DFT results

amorphous Ga-Zn oxide (Ga:Zn = 5:1), O atom (neighbours Ga at 1.86 Å (which has 4 O), Ga at 1.89 Å (4 O), Zn at 1.99 Å (4 O); 2.47 Å from the defect) at an O vacancy (charge +2; the missing O was bonded to 2 Ga and 1 Zn; nearest metals Zn at 2.1 Å, Ga at 2.4 Å, Ga at 2.6 Å, Ga at 2.9 Å and Ga at 3.2 Å), 1 eV broadening, energy scale calibrated to ZnO's measured peak by r2SCAN with a full core hole (remark: such values missed their lab check; a learned potential made the glass) → O K-edge absorption threshold (taken at a cross-section of 0.25 Mb) 532.79 eV, spectral centroid E<sub>c</sub> of the oxygen K-edge absorption in the range 528 to 548 eV 538.46 eV, location of the 1st of 3 maxima in the O K-edge absorption cross-section 535.2 eV, O K-edge NEXAFS peak energy (2nd peak out of 3) 539.7 eV, energy position of peak 3 of 3 in the O K-edge absorption spectrum 542.4 eV
the reaction MoO2Br2* → MoOBr2* + O* on Si-terminated Mo3Si(110) precovered with 8.9 Si per nm², 1.35 nm² cell by harmonic transition-state theory on RPBE//rev-vdW-DF2 (remark: may be too fast, as any rise to the separated fragments isn't counted) → log10 k<sub>f</sub>(200 °C) in s⁻¹ 10.9, log10 k<sub>f</sub>(300 °C) in s⁻¹ 11.2, log10 k<sub>f</sub>(400 °C) in s⁻¹ 11.5, log10 of the fraction of gas-phase collisions with the surface that lead to reaction at 300 °C -0.2